A nanosheet of SiV$_{2}$MoO$_{10}$ (uniaxial ΔL/L$_{0}$ = +0.75% along the in-plane direction orthogonal to a shortest lattice vector) was studied in DFT-PBEsol, where its conduction band minimum below the vacuum level equals 6.33 eV.